DFT results

orthorhombic ordered SrHf0.5Ti0.5O3 [Amm2, orthorhombic]
functional: WC
remark: doubtful
direction-averaged hole mass mh (harmonic mean): 1.320 m0

tetragonal Hf-Zn-Ga compound HfZn2Ga [P4/mmm, tetragonal]
functional: LDA
near-Fermi-level density of states (DOS, window half-width ≈ 0.2 eV): 0.275 states/eV per atom
Fermi-surface average of vF: 7.229 10⁵ m/s

cubic Pd-Pt-Cu compound PdPtCu6 [Fm-3m, cubic]
functional: vdW-DF-cx
mean atomic volume: 12 Å3/atom

hexagonal tantalum vanadium nitride (TaVN2) [P-6m2, hexagonal]
functional: PBEsol
mean atomic volume: 10 Å3/atom

cubic perovskite barium titanium oxide, under +3.6% shear between [110] and [001]
functional: LDA
strain energy: 6.602 meV per atom
stress in shear: 4.783 GPa

monoclinic In5GaPAs5 [Cm, monoclinic]
functional: PBEsol
a: 15.69 Å
lattice constant b: 4.223 Å
cell length c: 10.08 Å
ρ_calc: 5.424 g/cc
⟨dNN⟩: 2.551 Å
conventional unit cell angle β: 105.7 degrees

tetragonal ordered CoSi0.5Ge0.5 [P4/mmm, tetragonal]
functional: vdW-DF2
near-Fermi-level density of states (DOS, window half-width ≈ 0.2 eV): 0.763 states/eV per atom
Fermi-surface average of vF: 2.964 10⁵ m/s
spin polarization near the Fermi level: -52.45 %
maximum local spin moment: 0.659 μ_B

WMoO6 [P21/m]
functional: PET-MAD-S 1.6 (machine-learned potential)
remark: without LO-TO splitting
highest phonon wavenumber at q = 0 (without LO–TO splitting): 1009 cm^-1

Fe2Pt3Ni3 [Cmmm], at 20 GPa
functional: PBE
largest Ni–ligand distance in the first coordination shell: 2.733 Å
relative volume change: -7.655 %

NbSe2 (niobium(IV) selenide), nanosheet, in-plane uniaxial ε = +2.4%, ⊥ shortest lattice translation, other dimensions kept constant
functional: PBEsol
work function Φ: 5.6 eV

monoclinic ScTaO4 (scandium orthotantalate) [C2/c, monoclinic]
functional: RPBE
remark: doubtful: it includes the strain energy of another functional's geometry
ΔE (vs. P-4m2 phase): -102.4 meV per atom

tetragonal ordered Si1.5Sn0.5C [I-4m2, tetragonal], P = 5 GPa
functional: PBEsol
computed bandgap: 0.0 eV

defect chalcopyrite cadmium selenogallate, biaxially strained by +3% in the (001) plane
functional: PBEsol
remark: doubtful
direction-averaged hole mass mh (harmonic mean): 0.314 m0

TaNbN2 [P-6m2]
functional: PET-OMAD-S (machine-learned potential)
mean atomic volume: 11 Å3/atom

TlSe-type TlInTe2 [I4/mcm]
functional: GLLB-SC
computed bandgap: 0.6 eV
observed: band gap 0.86 eV (indirect)

BaSrIrO4 [I4mm]
functional: r²SCAN+rVV10
computed bandgap: 0.0 eV